## SrPbBr3Cl (Pmm2)
HSE06 hybrid DFT results
remark: doubtful: it includes the strain energy of another functional's geometry
excess enthalpy over a mechanical mixture of P4/mmm SrPbCl4 and P4/mmm SrPbBr4: 5.265 meV atom⁻¹

## SrPbBr2Cl2 (P-4m2)
r2SCAN+rVV10 results
remark: doubtful: the cell and its end members may not have kept one structure
excess enthalpy over a mechanical mixture of P4/mmm SrPbCl4 and P4/mmm SrPbBr4: 10.12 meV atom⁻¹